1. Ba2PdO3 (Immm): r2SCAN + spin-orbit coupling (remark: The undoped crystal's own electrons and holes change the coefficient by 10 μV/K or more up to 10¹⁸ per cm³ at 300 K, up to 10²⁰ at 600 K and up to 10²⁰ at 900 K, and the second set's often at heavier doping and lower temperature too. Those values, of which some even have their sign reversed, hang on the gap, and on giving electrons and holes the same relaxation time. r2SCAN usually makes a gap too narrow. HSE06 gives these bands a gap of 1.70 eV) undoped carriers of each sign (300 K) 2.5e+17 per cm³, undoped carriers of each sign (600 K) 1.2e+19 per cm³, undoped carriers of each sign (900 K) 5.6e+19 per cm³
2. LuPrSe₃ (Cmcm, no. 63): r2SCAN+rVV10 and r2SCAN strongest infrared line 146 cm-1, strongest infrared line's intensity 441 km/mol, total infrared intensity 1427 km/mol, highest polar longitudinal frequency 235 cm-1